Simulation summary

orthorhombic Sr₃Fe₂O₅ (Immm, #71), (101)-oriented surface, terminated by a half layer of Sr, with Sr and O beneath by r2SCAN+U => moment within spheres of topmost atoms (Fe) 3.34 μB